(11-20) rhombohedral Y3AlO6 surface (R-3), top layer half a plane of O, then O and 2 Y, from the bulk band edges; DFT-HSE06; ionisation energy 6.2 eV
(010) orthorhombic SeO2 surface (P212121), top layer Se, then O, from the bulk band edges; r²SCAN+rVV10; ionisation energy 7.0 eV
YRhO3 (Pnma), (010) surface, ending in half a plane of Rh over O, from the bulk band edges; DFT-HSE06; ionisation energy 6.9 eV
(010) triclinic C26H22Bi2Br6S4 surface (P-1), top layer Br (out of C2Br), then 2 Br, H, H, C, Bi, Bi, H, H and CHS, from the bulk band edges; r²SCAN+rVV10; ionisation energy 5.8 eV
(100) tetragonal MgBeSi2P4 surface (I-4), top layer 2 P, then MgBeSi2, from the bulk band edges; DFT-r2SCAN; ionisation energy 5.6 eV
(10-11) rhombohedral Sr4PdO6 surface (R-3c), top layer O, then 2 Sr, from the bulk band edges; DFT-r2SCAN; ionisation energy 3.4 eV
(001) monoclinic C4H14CdCl4N2 surface (P21/c), top layer H (out of HCl), then Cl (out of HCl) and H, from the bulk band edges; DFT-HSE06; ionisation energy 7.6 eV
(001) orthorhombic Sc2Te3 surface (Immm), top layer half a plane of Te, then Sc, from the bulk band edges; DFT-HSE06; ionisation energy 5.6 eV